Calculations on MgCs2GeCl6 (#225) (in the Cs2CdGeCl6 lattice) with HSE12 yield a calculated VBM–CBM gap of 4.35 eV.
Calculations on Sr$_{2}$TeCl$_{2}$ (P$\bar{3}$m1, #164) with PET-OMat-S+D3(BJ) (machine-learned potential) yield a highest Γ-point phonon frequency of the simulation cell of 191.3 cm-1.
Calculations on NiCu$_{2}$ (I4/mmm, #139) with vdW-DF-C09 yield a volume per atom of 10.9 Å^3/atom.
With PET-OMAD-S (machine-learned potential), we obtain for SrMgIn$_{2}$Al (I$\bar{4}$m2, #119) a G$_{Hill}$ of 23.75 GPa, a VRH Young's modulus of 59.83 GPa, an elastic tensor component C$_{11}$ of 61.88 GPa, an elastic tensor component C$_{12}$ of 30.67 GPa, an elastic tensor component C$_{13}$ of 26.42 GPa and an elastic tensor component C$_{33}$ of 84.44 GPa.